formula; case; theory; electronic energy at spin multiplicity 7 referenced to multiplicity 5 [eV]
gaseous MoCl(NCMe)⁻; quintet, anion of: (acetonitrile)chloromolybdenum; r²SCAN-D4//ωB97X-D3(BJ); 0.53